Calculated properties

| Crystal | System | Functional | Remark | Result |
|---|---|---|---|---|
| the reaction Zr(cyclo[CCHCHCHCH])(Cp)* → Zr(Cp)* + cyclo[CCHCHCHCH]* on Al-terminated D023-ZrAl3(110) | - | RPBE//rev-vdW-DF2 | an adsorbate's ring lies on the surface, and has nearly left its metal | activation barrier from the adsorbed reactant 0.78 eV |
| dissociation of adsorbed CHNH₂ into adsorbed NH₂ and CH on the Al-terminated NiAl(100) surface | - | optB88-vdW//rev-vdW-DF2 | the same calculation in rev-vdW-DF2 missed its lab check | activation barrier from the adsorbed reactant 0.83 eV |
| reaction Ir(EtCp)(CO)2* → Ir(CO)2* + (EtCp)* on Ir(111) | - | r2SCAN+rVV10//rev-vdW-DF2 | the same calculation in rev-vdW-DF2 missed its lab check; an adsorbate's ring lies on the surface, and has nearly left its metal | activation barrier from the adsorbed reactant 0.41 eV |
| BH(a) → B(a) + H(a) dissociation step on the Rh(100) facet | - | r2SCAN+rVV10//rev-vdW-DF2 | the same calculation in rev-vdW-DF2 missed its lab check; the saddle is mainly another motion than the bond's breaking | activation barrier from the adsorbed reactant 0.00 eV |
| the reaction Si2H6* → 2 SiH3* on Si-terminated NiSi2(111) precovered with 15.6 Si per nm² | 1.15 nm² cell | optB88-vdW//rev-vdW-DF2 | the same calculation in rev-vdW-DF2 missed its lab check on clean surfaces' barriers | activation barrier from the adsorbed reactant 1.21 eV; energy of the transition state relative to the gas-phase reactant 0.82 eV; energy of the transition state less that on the clean surface, both relative to the gas 0.33 eV |
| CH₂CCHC* → CHCCHC* + H* on Si-terminated HfSi(210) (b < c < a) | - | rev-vdW-DF2 | this method missed its lab check | activation barrier from the adsorbed reactant 1.36 eV |
| the reaction Hf(N(CH3)2)3(Cp)* → Hf(N(CH3)2)2(Cp)* + N(CH3)2* on Hf/N-terminated HfN(100) | - | optB88-vdW//rev-vdW-DF2 | the same calculation in rev-vdW-DF2 missed its lab check; only an estimate, as no saddle converged | activation barrier from the adsorbed reactant 0.01 eV; energy of the transition state relative to the gas-phase reactant -2.64 eV |
| the reaction Mo(CH2CHCH2)Cp(CO)2* → Mo(CH2CHCH2)(CO)2* + (Cp)* on Mo(110) precovered with 1.1 (Cp) per nm² | 1.75 nm² cell | r2SCAN+rVV10//rev-vdW-DF2 | the same calculation in rev-vdW-DF2 missed its lab check on clean surfaces' barriers; it may split as it lands; the saddle has no imaginary mode on a rigid slab; a lower path may have been missed; DFT didn't follow the whole path | activation barrier from the adsorbed reactant 2.06 eV |
| reaction EtCpH* → (EtCp)* + H* on Al-terminated Ni2Al3(10-11) | EtCpH: 1-ethylcyclopentadiene | rev-vdW-DF2 | this method missed its lab check | activation barrier from the adsorbed reactant 0.60 eV; energy of the transition state relative to the gas-phase reactant -1.39 eV |
| reaction Cu(P(CH3)3)(acac)* → Cu(P(CH3)3)* + acac* on Al-terminated θ-CuAl2(001) precovered with 21.9 Cu per nm² | 1.83 nm² cell, acac: acetylacetonate | rev-vdW-DF2 | this method missed its lab check on clean surfaces' barriers; the surface itself rearranges; a bond is so stretched that an adsorbate may be little more than its pieces; the layer rearranges into a lower form than its reference; an adsorbed state may be short-lived; it may split as it lands; the saddle has no imaginary mode on a rigid slab; counts from the reactant's rearranged layer; the layer is metastable | activation barrier from the adsorbed reactant 0.39 eV |
| scission of surface-bound RuCl₂(CO) into surface-bound RuCl₂ and CO on the Al/Ru termination of RuAl(110) | - | r2SCAN+rVV10//rev-vdW-DF2 | the same calculation in rev-vdW-DF2 missed its lab check; the saddle has no imaginary mode on a rigid slab; the saddle is mainly another motion than the bond's breaking; the slab's lower magnetic state isn't used | activation barrier from the adsorbed reactant 0.32 eV |
| decomposition AlH₂(CH₃)* → AlH₂* + CH₃* on CuAl(001) in its η2 phase (Al/Cu-terminated, axes b < c < a) | - | optB88-vdW//rev-vdW-DF2 | the same calculation in rev-vdW-DF2 missed its lab check | activation barrier from the adsorbed reactant 0.84 eV; energy of the transition state relative to the gas-phase reactant -1.39 eV |
| SiH₃Cl(ads) → SiH₂Cl(ads) + H(ads) on TaSi₂(101̄2) (Si termination, F precoverage 15.7 nm⁻²) | 1.53 nm² cell | optB88-vdW//rev-vdW-DF2 | the same calculation in rev-vdW-DF2 missed its lab check on clean surfaces' barriers; the surface itself rearranges; the layer rearranges into a lower form than its reference; an adsorbed state may be short-lived; it may split as it lands; the layer has a lower arrangement that the search missed; counts from the reactant's rearranged layer; the top may be too high, as its layer is in a higher form than the reactant's; the search may have missed a lower arrangement of the layer; may include a further rebuilding of the surface; the saddle is mainly another motion than the bond's breaking | activation barrier from the adsorbed reactant 1.44 eV |
| *HCHO → *HCO + *H on Ru(0001) predosed with chlorine to 5.9 atoms nm⁻² | 1.02 nm² cell | r2SCAN+rVV10//rev-vdW-DF2 | the same calculation in rev-vdW-DF2 missed its lab check on clean surfaces' barriers | activation barrier from the adsorbed reactant 0.11 eV; reverse activation barrier from the separately adsorbed products 0.76 eV; energy of the transition state less that on the clean surface, both relative to the gas 0.63 eV |
| the reaction SiH3CH3* → CH3* + SiH3* on Si-terminated C54-TiSi2(111) precovered with 4.4 CH3CH(CH3)O per nm² | 1.36 nm² cell | optB88-vdW//rev-vdW-DF2 | the same calculation in rev-vdW-DF2 missed its lab check on clean surfaces' barriers; the surface itself rearranges; the layer rearranges into a lower form than its reference; an adsorbed state may be short-lived; the layer has a lower arrangement that the search missed; counts from the reactant's rearranged layer; the top may be too high, as its layer is in a higher form than the reactant's; the search may have missed a lower arrangement of the layer | activation barrier from the adsorbed reactant 2.04 eV |
| CH₂* → CH* + H* on Co/Si-terminated CoSi₂(110) | - | rev-vdW-DF2 | this method missed its lab check; a much lower path may exist | activation barrier from the adsorbed reactant 1.30 eV |
| surface reaction SiH₃CH₃* → SiH₂CH₃* + H* over CoSi(100) (Co/Si termination) at an acac coverage of 2.6 per nm² | 1.56 nm² cell, acac: acetylacetonate | r2SCAN+rVV10//rev-vdW-DF2 | the same calculation in rev-vdW-DF2 missed its lab check on clean surfaces' barriers; the slab's lower magnetic state isn't used | activation barrier from the adsorbed reactant 0.02 eV; reverse activation barrier from the separately adsorbed products 0.09 eV |
| elementary step SiH₂Cl₂* → SiH₂Cl* + Cl* on NiSi(111) (Ni/Si termination) precovered with 6.9 Cl nm⁻² | 1.16 nm² cell | rev-vdW-DF2 | this method missed its lab check on clean surfaces' barriers | activation barrier from the adsorbed reactant 1.25 eV; energy of the transition state relative to the gas-phase reactant 0.88 eV |